Computed values

CuOSSc (R-3m) by r²SCAN -> ΔEf -2.14 eV/atom